Compound & Symmetry & Method & Result \\
\hline
intermetallic SrAg$_{2}$Au$_{4}$ & I4/mmm & r²SCAN & mean Bader charge (Sr) 1.47 e; mean Bader charge (Ag) 0.16 e; mean Bader charge (Au) -0.45 e \\
Ag$_{5}$ScF$_{8}$ (silver scandium fluoride) & I$\bar{4}$ & r²SCAN & mean Bader charge (Ag) 0.76 e; mean Bader charge (Sc) 2.25 e; mean Bader charge (F) -0.76 e \\
ScBa$_{2}$SbO$_{6}$ & Fm$\bar{3}$m & r²SCAN & mean Bader charge (Ba) 1.58 e; mean Bader charge (Sc) 2.11 e; mean Bader charge (Sb) 3.04 e; mean Bader charge (O) -1.38 e \\
Sc2NiSe & Cmcm & r²SCAN & mean Bader charge (Sc) 1.55 e; mean Bader charge (Ni) -1.65 e; mean Bader charge (Se) -1.45 e \\